Computed values

Si substituting for Co at the coincidence interface of B20 CoSi(001) with Ru(0001), substituting on the most open Co site, one antisite atom per 0.96 nm², matched at 5:15 surface cells, rotated by 11.6°, Ru strained by 2.5% and -1.4% by r2SCAN (remark: not checked against measurements; an idealized interface, with no sites tried inside the Ru; r2SCAN probably overstates its magnetism; the host has moments that may be an artifact; the interface was relaxed in a higher electronic state; the antisite atom relaxes over 1 Å off that site) → energy of the segregated solute minus that of the solute on a substitutional site in bulk CoSi -1.79 eV